First-principles data

MoP (molybdenum phosphide) (P$\bar{6}$m2), WC-type, (0001)[2$\bar{1}$$\bar{1}$0] shear, other stress components relaxed by r2SCAN meta-GGA (remark: past the first instability in r2SCAN) -> relative volume change at 24.5% shear strain 4.6 %, relative volume change at 28% shear strain 5.6 %, relative volume change at 31.5% shear strain 6.7 %